- Si₂N₂O in Cmc2₁, Sc_Si center, total spin moment of 1 μB in the 0 charge state and 0 μB in the -1 charge state: HSE06 hybrid DFT (remark: such energies were too low in their lab check) vertical emission energy if radiative (electron capture at charge 0) 4.62 eV, vertical photoionization energy (hole release from charge 0) 1.98 eV
- hydroxylated (001) surface of monoclinic ZrO₂ with 7.5 bridging OH groups per nm², surface O atom (bonded to 2 Zr, and to Al of the adsorbate; 0.6 Å below the adsorbate-free surface's top heavy atom) beside the adsorbed product of the step O-H* + AlMe2Cl → O-AlMeCl* + CH4, at a coverage of 0.93/nm²: HSE06 ΔSCF on r2SCAN+rVV10 geometries (remark: its lab check passed, but had no case like this; the product may have lower forms) core-level O 1s binding energy (from the vacuum level of the adsorbate-free surface, calibrated to one measured line) 535.04 eV, core-level O 1s binding-energy shift (relative to the substrate's own line) -0.01 eV
- aqueous Si-Br bond hydrolysis in the halogen-etched Si model cluster Si(SiH₃)₃-Br, associative mechanism, in pure water, 6 extra water molecules treated explicitly: ωB97M-V/C-PCM//B3LYP-D4 (remark: this method missed its lab check; the change with temperature is unreliable; rough, as its top isn't a saddle) log10 of the Eyring rate per bond in s⁻¹ (80 °C, in pure water) 7.2, log10 of the Eyring rate per bond in s⁻¹ (160 °C, in pure water) 6.8
- RuAl Σ3 (111)[11̄0] symmetric tilt grain boundary (CsCl-type structure), normal tension at 0 K with lateral dimensions held fixed, 28-site periodic bicrystal 4.2 Å wide at its narrowest, boundaries 12 Å apart: RPBE (remark: not checked against measurements) change in the ideal tensile strength from the perfect crystal's (that being pulled the same way in its smallest cell) -11.3 %
- OH-terminated amorphous InGaZnO₄ (6.9 OH nm⁻²), reaction OH* + H2S → SH* + H2O (surface group's replacement), 1.16 nm² surface cell: r2SCAN+rVV10 (remark: not checked against measurements; one patch of a glass that a learned potential made) adsorption energy before reaction (negative if bound) -0.65 eV, reaction energy (from the separated reactants to the separated products, at the best site found) -0.51 eV
- first transition state of Si-N bond breaking in the wet etching of SiCN by aqueous OH⁻ (cluster model SiF₃-N(CH₃)₂), 3 further explicit waters, etchant at 1 mol/L, associative path; at this point: Si-O forms and H transfer: ωB97M-V/SMD//B3LYP-D4 Si-N Wiberg bond order (bond to the leaving group) 0.83, intrinsic atomic orbital charge on the central Si 2.02 e, intrinsic atomic orbital charge on the leaving N -0.72 e, Si-O Wiberg bond order (forming bond) 0.13
- SiO₂ on the basal planes of 4H-SiC, Si atom (bonded to 3 C at 1.85 to 1.88 Å; 2.0 Å from the defect's centre; 3.2 Å into the 4H-SiC from the interface at the Si face (0001) of 4H-SiC) at a C vacancy (charge +2; 3.8 Å into the 4H-SiC from the interface at the Si face (0001) of 4H-SiC) in a stack: HSE06 ΔSCF (remark: atoms' shifts narrowly missed their lab check; one small model of the interface; the frozen core made Si's shifts 12% too large in test molecules) core-level Si 2p binding-energy shift (relative to the same atom without the defect) 1.08 eV
- *MoO₂Br₂ → *MoO₂Br + *Br on Mo(321) predosed with boron to 16.2 atoms nm⁻², 1.11 nm² surface supercell: RPBE//rev-vdW-DF2 (remark: the search may have missed a lower arrangement of the layer) energy of the transition state relative to the gas-phase reactant -1.17 eV
- α-quartz SiO2(10-10) with 7.6 vicinal silanols per nm², after adsorbing 1.5 HF per nm², reaction HF(g) → HF(surface, split or whole), surface unit cell of 1.31 nm²: RPBE//r2SCAN+rVV10 (remark: not checked against measurements) mean reaction energy (from zero up to this coverage) -0.40 eV, mean reaction energy (from 0.8 per nm² up to this coverage) -0.33 eV
- gas-phase dissociative ionization e⁻ + NbCl4(NHtBu) → NbCl3(NHtBu) + Cl⁺ + 2 e⁻: B2GP-PLYP-D3(BJ)//ωB97X-D3(BJ) (remark: not checked against measurements) thermochemical threshold energy at 0 K 15.95 eV
- gaseous Et2O, name: diethyl ether: binary-encounter-Bethe (BEB) theory on G0W0 levels//ωB97X-D3(BJ) (remark: not checked against measurements) total electron-impact ionization cross section at 100 eV 13.3 Å², total electron-impact ionization cross section at 200 eV 10.7 Å², total electron-impact ionization cross section at 500 eV 6.31 Å², total electron-impact ionization cross section at 1000 eV 3.83 Å²
- V_O–H complex near the a-Hf₀.₅Zr₀.₅O₂/a-SiO₂ interface, depth in a-Hf₀.₅Zr₀.₅O₂ = 0.3 Å, relative to interface 1: HSE06 hybrid DFT (remark: one site in one model; a lower structure may be missing; not checked against measurements) binding energy (positive if bound) relative to a free H atom (Fermi level at mid-gap of amorphous Hf0.5Zr0.5O2) 2.60 eV
- NbSi₂ in P6₂22, Li diffusion via vacancies, replacing silicon, with a silicon-site vacancy as its partner: r2SCAN meta-GGA Bader charge of Li (at the transition state) 0.82 e, magnetic moment of Li (at the transition state) 0 μB, relaxation volume (at the transition state) 3.5 Å³, shortest Li-Si distance (at the transition state) 2.42 Å, shortest Li-Nb distance (at the transition state) 2.61 Å
- C(110):H diamond, neutral S atom on C's site, surface cell area 1.07 nm²: RPBE//r2SCAN+rVV10 (remark: r2SCAN+rVV10 missed its lab check; a carrier lies partly on the slab's underside; includes a rearrangement of the surface; its electronic state is in doubt; the reference's carrier lies at the surface, so it depends on that one's depth) segregation energy from the fifth atomic layer to the top atomic layer, with that site's H gone to the gas as ½ H2 (negative if favourable) -6.13 eV
- amorphous TiSi₂O₆ network, reaction Si-O + NH3 → Si-NH2 + H-O of one molecule with one Si-O bond, at one 1.61 Å bond selected for low product energy, attacked Si coordinated by 4 O, leaving O by 1 Si and 1 Ti, Si–O–Ti angle 159°: r2SCAN on r2SCAN+rVV10 geometries (remark: not checked against measurements; a learned potential made the glass; other bonds change too; the search is unsure in glasses with a metal; includes a lasting rearrangement of the glass) energy of the molecule beside the bond before it reacts (relative to the free gas and the empty glass) -0.36 eV
- Ru in place of one Si atom 2.6 Å below the Si/Ti-terminated Ti5Si3(0001) surface: rev-vdW-DF2 (remark: run without spin, though it may be magnetic) height of Ru above the clean surface's top atoms -2.47 Å, displacement of Ru from the lattice site 0.16 Å, distance from Ru to the nearest Ti 2.50 Å, distance from Ru to the nearest Si 2.69 Å, Bader charge of Ru -1.75 e, largest displacement of a host atom 0.23 Å
- the reaction Rh(acac)(cod)* → Rh(acac)* + cod* on Rh(211) precovered with 1.1 acac per nm², 1.78 nm² cell, acac: acetylacetonate, cod: 1,5-cyclooctadiene: harmonic transition-state theory on RPBE//rev-vdW-DF2 (remark: the barrier may be far too high, as the path may not begin at the reactant's lowest pose; close to its periodic image, so may depend on the cell's size; DFT didn't follow the whole path; may be too fast, as any rise to the separated fragments isn't counted; the reactant is unbound in this method, so this means little) log10 of the forward rate constant in s⁻¹ (200 °C) 3.3, log10 of the forward rate constant in s⁻¹ (300 °C) 5.1, log10 of the forward rate constant in s⁻¹ (400 °C) 6.3
- exit-channel complex of the gas-phase BHBr₂ + AlH₃ → BH₂Br + AlH₂Br ligand exchange, spin singlet: PBE0-D3(BJ)//ωB97X-D3(BJ) (remark: not checked against measurements) enthalpy at 298 K relative to the separated reactants -238.3 kJ/mol
- CF2 adsorbed on bare tetragonal SrTiO3(001), SrO-ended, coverage 0.83 per nm², intact: HSE06-D3//r2SCAN+rVV10 (remark: not checked against measurements; partly dissociated, with a bond stretched by over 18%; the real surface's reconstruction is left out; at best metastable, as a reacted form is lower in r2SCAN+rVV10) adsorption energy (negative if bound) -2.95 eV
- 6-cation-layer rutile (P42/mnm) TiO₂(110) slab in vacuum, Ba-doped on Ti sites in a 2×1 cell, 1 Ba and 1 O vacancy per 38 Å² cell, bare, dopants in the outermost cation layer: r2SCAN+rVV10 (remark: this method missed its lab check) segregation energy from the film's middle (negative if favorable) -1.526 eV per Ba
- 4H-SiC, V_C–Sc_Si, hk pair with h on the C sublattice and k on the Si sublattice, net magnetic moment 1 μB when the charge is 0 and 0 μB when it is -1: DD-r2SCAN (remark: the spin is unsure; a lower electronic state was found; such values missed their lab check) emission width at 0 K (electron capture at charge 0) 0.37 eV, emission width at 0 K (hole capture at charge -1) 0.39 eV
- a-In–Ga–Zn–O with cation ratio In:Ga:Zn = 5:1:6, O atom (neighbours Zn at 1.98 Å (which has 4 O), In at 2.03 Å (6 O), In at 2.06 Å (5 O)), melt-quench model no. 5, without defects, 1 eV smearing, energy calibration from the experimental ZnO peak position: r2SCAN with a full core hole (remark: such values missed their lab check; a learned potential made the glass) onset of the O K-edge absorption (where the cross-section reaches 0.25 Mb) 530.82 eV, centroid of the O K-edge absorption (over 528 to 548 eV) 538.60 eV, peak energy of the O K-edge absorption (1st of 3 peaks) 533.4 eV, peak energy of the O K-edge absorption (2nd of 3 peaks) 536.7 eV, peak energy of the O K-edge absorption (3rd of 3 peaks) 538.5 eV
- monoclinic HfO2 in P21/c, W on Hf's site next to interstitial H, net spin 2 μB at charge -1 and 1 μB at charge -2, in a metastable form at charge -1: r2SCAN meta-GGA (remark: the host also self-traps holes; such energies were too low in their lab check) vertical emission energy if radiative (hole capture at charge -2) 2.60 eV
- alpha-quartz GeO2 in P3121, Al on Ge's site next to Si on Ge's site, charge 0, spin 1/2, about C1 symmetry, nucleus: O with 1 Al at 1.72 Å and 1 Ge at 1.72 Å, 2.68 Å from the atom with the most spin: DD-PBE0 on HSE06 geometries (remark: HSE06, which gave the structure, may spread the hole too far) isotropic ¹⁷O hyperfine coupling a -14.2 MHz, axial ¹⁷O hyperfine coupling b (A∥ = a + 2b) -12.7 MHz, quadrupole coupling eQVzz/h of ¹⁷O -5.92 MHz, net spin on the atom (in its Voronoi cell) 0.071 electrons
- a-In–Ga–Zn–O with cation ratio In:Ga:Zn = 10:1:1, O atom (neighbours In at 2.04 Å (which has 5 O), In at 2.11 Å (5 O), In at 2.14 Å (5 O); 2.62 Å from the defect) at an O vacancy (charge +2; the missing O was bonded to 4 In; nearest metals In at 2.1 Å, In at 2.4 Å, In at 2.4 Å, In at 2.7 Å and In at 3.6 Å), 1 eV broadening, energies calibrated against the measured ZnO peak: r2SCAN with a full core hole (remark: such values missed their lab check; a learned potential made the glass) onset of the O K-edge absorption (where the cross-section reaches 0.25 Mb) 531.08 eV, centroid of the O K-edge absorption (over 528 to 548 eV) 538.30 eV, peak energy of the O K-edge absorption (1st of 4 peaks) 533.9 eV, peak energy of the O K-edge absorption (2nd of 4 peaks) 536.3 eV, peak energy of the O K-edge absorption (3rd of 4 peaks) 539.3 eV, peak energy of the O K-edge absorption (4th of 4 peaks) 543.2 eV
- alpha-Al2O3 in R-3c, Sc on Al's site, charge -1, spin 1/2, about C1 symmetry, nucleus: O with 3 Al at 1.81 to 1.95 Å and 1 Sc at 2.19 Å, 2.19 Å from the atom with the most spin, the 2nd highest in isotropic coupling's size of 3 such: PBEsol on HSE06 geometries isotropic ¹⁷O hyperfine coupling a -21.3 MHz, axial ¹⁷O hyperfine coupling b (A∥ = a + 2b) -1.06 MHz, quadrupole coupling eQVzz/h of ¹⁷O 2.60 MHz, net spin on the atom (in its Voronoi cell) 0.016 electrons
- wurtzite GaN in P6₃mc, Fᵢ–Be_Ga, charge -1, spin 1/2, about Cs symmetry, nucleus: Ga with 4 N at 1.92 to 1.96 Å, 1.92 Å from the atom with the most spin, mean of 2 alike: HSE06 hybrid DFT (remark: the isotropic part lacks core polarization) isotropic ⁶⁹Ga hyperfine coupling a -51.0 MHz, axial ⁶⁹Ga hyperfine coupling b (A∥ = a + 2b) 0.99 MHz
- surface step TaBr₅* + H* → TaBr₄* + HBr* on the Si-terminated TaSi₂(101̄2) surface carrying 13.8 preadsorbed H per nm², 1.53 nm² surface supercell: harmonic transition-state theory on optB88-vdW//rev-vdW-DF2 (remark: the same calculation in rev-vdW-DF2 missed its lab check on clean surfaces' barriers; it may split as it lands; the surface itself rearranges; the barrier may be too high, as the path starts above the reactants' lowest state; the layer rearranges into a higher form than its reference, and a lower one may exist; may be too fast, as any rise to the separated fragments isn't counted) log10 of the forward rate constant in s⁻¹ (200 °C, per site at unit coverages) -2.9, log10 of the forward rate constant in s⁻¹ (300 °C, per site at unit coverages) 0.0, log10 of the forward rate constant in s⁻¹ (400 °C, per site at unit coverages) 2.0
- zincite (ZnO), Na_Zn–In_Zn, lowest-energy configuration for each charge state: HSE06 hybrid DFT (remark: not checked against measurements) lowest principal value of the elastic dipole (positive if it expands the crystal) (charge 0) 8.9 eV, middle principal value of the elastic dipole (positive if it expands the crystal) (charge 0) 11.5 eV, highest principal value of the elastic dipole (positive if it expands the crystal) (charge 0) 11.7 eV
- bilayer of GaSe-type GaInTe2 (Te-Ga-In-Te from the bottom) in AbbA CbbC stacking, stacking listed bottom to top, anions in uppercase: rev-vdW-DF2 with spin-orbit coupling (remark: not checked against measurements) valence band maximum relative to the vacuum above (at 0.12 of the way from Γ to K) -5.094 eV, share of the valence band maximum on layer 1 from the bottom 40 %, share of the valence band maximum on layer 2 from the bottom 60 %, conduction band minimum relative to the vacuum above (at Γ) -4.454 eV, share of the conduction band minimum on layer 1 from the bottom 51 %, share of the conduction band minimum on layer 2 from the bottom 49 %
- reaction Ru(CH2CHCHCH2)(PhEt)* → Ru(cyclo[C(CHCH3)CHCHCHCHCH])(CH2CHCHCH2)* + H* on Ru(0001) precovered with 7.5 NH per nm², 1.59 nm² cell, PhEt: ethylbenzene: optB88-vdW//rev-vdW-DF2 (remark: the same calculation in rev-vdW-DF2 missed its lab check on clean surfaces' barriers; the layer has a lower arrangement that the search missed) energy of the transition state relative to the gas-phase reactant -0.88 eV, energy of the transition state less that on the clean surface, both relative to the gas 1.86 eV
- Ga-Zn-O in the amorphous phase (Ga:Zn at. ratio 2:1), O atom (neighbours Ga at 1.90 Å (which has 5 O), Zn at 1.99 Å (4 O), Zn at 2.01 Å (4 O), Zn at 2.03 Å (4 O)), melt-quench model no. 6, without defects, 1 eV smearing, energy calibration from the experimental ZnO peak position: r2SCAN with half a core hole (remark: such values missed their lab check; a learned potential made the glass) onset of the O K-edge absorption (where the cross-section reaches 0.25 Mb) 532.47 eV, centroid of the O K-edge absorption (over 528 to 548 eV) 539.28 eV, peak energy of the O K-edge absorption (1st of 2 peaks) 535.1 eV, peak energy of the O K-edge absorption (2nd of 2 peaks) 541.9 eV